{"compound": "SnLi8O6", "space_group": "R-3, no. 148", "system": "at p = 9 GPa", "method": "PBE", "remark": "doubtful", "directional harmonic mean hole mass ⟨1/mh*⟩⁻¹ [m_e]": 1.864}
{"compound": "CdPTe3", "space_group": "R-3, no. 148", "method": "rev-vdW-DF2", "a [Å]": 7.090, "unit-cell edge length c [Å]": 20.73, "calculated density [g/cm^3]": 5.811, "average nearest-neighbor distance [Å]": 2.546, "distance from tellurium to the closest atom in its first coordination shell [Å]": 2.483, "d_max from Te to its first coordination shell [Å]": 2.483}
{"compound": "SnGe5C2", "space_group": "P3m1, no. 156", "method": "rev-vdW-DF2", "a [Å]": 3.504, "unit-cell edge length c [Å]": 27.66, "calculated density [g/cm^3]": 5.713, "average nearest-neighbor distance [Å]": 2.195}
{"compound": "Al5GaN6", "space_group": "R3, no. 146", "system": "in the InAl5N6 lattice", "method": "PBEsol", "average nearest-neighbor distance [Å]": 1.930, "mean distance between the gallium site and the 4 closest atoms [Å]": 1.981}
{"compound": "ScGaCu2O4", "space_group": "P-3m1, no. 164", "method": "SevenNet-0+D3(BJ) (machine-learned potential)", "bulk modulus [GPa]": 138}
{"compound": "Zr3Hf2C5", "space_group": "R-3m, no. 166", "method": "PBEsol", "formation energy per atom [eV per atom]": -0.97}
{"compound": "TiGeSiN4", "space_group": "Cm, no. 8", "system": "in the SnGeSiN4 lattice", "method": "optB88-vdW", "remark": "doubtful: the gap is so narrow that the bands may be crossed or inverted", "theoretical Eg (direct) [eV]": 0.117}
{"compound": "CuPt-ordered Ga2PAs", "space_group": "R3m", "system": "+2.25% biaxial strain in the (0001) plane, other dimensions held", "method": "GLLB-SC", "electron effective mass [m_e]": 0.06}
{"compound": "WMoSe6", "space_group": "P4mm, no. 99", "method": "PBE", "formation energy per atom [eV per atom]": 0.11}
{"compound": "hexagonal BN", "system": "uniaxially strained by -3% along [11-20]", "method": "PBE", "directional harmonic mean hole mass ⟨1/mh*⟩⁻¹ [m_e]": 0.961}
{"compound": "In2PSb", "space_group": "R3m, no. 160", "system": "at p = 8 GPa", "method": "PBEsol", "cell volume per atom [Å³ per atom]": 26.5}
{"compound": "GaCu2Ag3Fe2", "space_group": "Pmmm, no. 47", "method": "PET-OMat-S (machine-learned potential)", "bulk modulus [GPa]": 107}
{"compound": "SnSi5C6", "space_group": "P3m1, no. 156", "system": "(0001) in-plane biaxial strain of -4.5%", "method": "HSE06@PBE", "theoretical bandgap [eV]": 0.96}
{"compound": "Ba3HfNb2O9", "space_group": "P4/mmm", "method": "PBEsol", "formation energy per atom [eV per atom]": -3.18}
{"compound": "ScBN2", "space_group": "P-6m2, no. 187", "method": "rev-vdW-DF2", "cell volume per atom [Å³ per atom]": 11.0}
{"compound": "GeSb2Te4", "system": "sheet, +0.5% uniaxial strain in its plane, at right angles to a shortest lattice vector", "method": "PBEsol", "elastic strain energy [meV atom⁻¹]": 0.094, "2D uniaxial stress σ (positive in tension) [N/m]": 0.453}
{"compound": "Al5BN6", "space_group": "P3m1, no. 156", "method": "r²SCAN+rVV10", "electron effective mass [m_e]": 0.36}
{"compound": "Al4GaP5", "space_group": "Imm2, no. 44", "system": "uniaxially strained by -0.5% along [010]", "method": "PBE0@PBE", "theoretical Eg (direct) [eV]": 2.989}
{"compound": "MgO", "space_group": "P6_3mc, no. 186", "method": "PBE0@PBE", "theoretical bandgap [eV]": 5.78, "experimental value": "MgO (Fm-3m): band gap = 7.7 eV (approximate)"}
{"compound": "PdSn", "space_group": "Pnma", "method": "LAK", "density of states within about 0.2 eV of the Fermi energy [states/eV per atom]": 0.219}
{"compound": "LiBr", "system": "2D sheet", "method": "PBEsol", "average in-plane Young's modulus of the sheet [N/m]": 9.41}
{"compound": "AlSc5N6", "space_group": "C2/m, no. 12", "method": "PET-OMat-S (machine-learned potential)", "formation energy per atom [eV per atom]": -1.80}
{"compound": "Fe2ScLaO6", "space_group": "R32, no. 155", "method": "PBE", "density of states within about 0.2 eV of the Fermi energy [states/eV per atom]": 0.474, "spin polarization ratio near the Fermi energy [%]": -77.20, "highest spin moment of any atom [Bohr magnetons]": 2.619}
{"compound": "Zn2AuCuGe2", "space_group": "R3m, no. 160", "system": "uniaxially strained by -3% along [0001]", "method": "PBEsol", "density of states within about 0.2 eV of the Fermi energy [states/eV per atom]": 0.303, "elastic strain energy [meV atom⁻¹]": 4.009, "tension-positive uniaxial stress [GPa]": -2.445}
{"compound": "MoWS3Se", "space_group": "P3m1, no. 156", "system": "uniaxially strained by -2.4% along [0001]", "method": "PBE+D3(BJ)", "elastic strain energy [meV atom⁻¹]": 2.664, "tension-positive uniaxial stress [GPa]": -1.943}
{"compound": "Sn2Si3Ge5", "space_group": "C2, no. 5", "system": "uniaxially strained by -2% along [100]", "method": "PET-OMat-S (machine-learned potential)", "elastic strain energy [meV atom⁻¹]": 2.906, "tension-positive uniaxial stress [GPa]": -1.848}
{"compound": "ZrYCl2", "system": "2D sheet, +2.4% in-plane biaxial strain", "method": "PET-MAD-S 1.6 (machine-learned potential)", "frequency of the lowest Γ-point optical mode (negative values denote imaginary frequencies) [1/cm]": 70.61}
{"compound": "ZnCdSSe", "space_group": "Pmm2, no. 25", "system": "at p = 1.5 GPa", "method": "PBE+D3(BJ)", "cell volume per atom [Å³ per atom]": 23.4}
{"compound": "SnZnO2", "space_group": "P4mm, no. 99", "method": "RPBE+D3", "remark": "doubtful: it includes the strain energy of another functional's geometry", "formation energy per atom [eV per atom]": -1.07}
{"compound": "TaMo2VC4", "space_group": "R3m, no. 160", "method": "PET-OMAD-S (machine-learned potential)", "C44 [GPa]": 187.5}
{"compound": "Fe5Mn", "space_group": "P-3m1, no. 164", "system": "+1.5% biaxial strain parallel to (0001), zero out-of-plane strain", "method": "PBEsol", "theoretical bandgap [eV]": 0.00}
{"compound": "Al3CuPtTi", "space_group": "Amm2, no. 38", "system": "at p = 1.5 GPa", "method": "PBEsol", "density of states within about 0.2 eV of the Fermi energy [states/eV per atom]": 0.463}